First-principles data

Formula; Symmetry; Functional; Conduction-band effective mass [m0]
cubic Na₃ScF₆; No. 225; SCAN; 0.60